Calculated properties

Ru2PaY(110) surface in #225 by DFT (r2SCAN) -> γ_surf 1.17 J m⁻²
AuPtTi(110) surface in #129 by DFT (r2SCAN) -> γ_surf 1.52 J m⁻²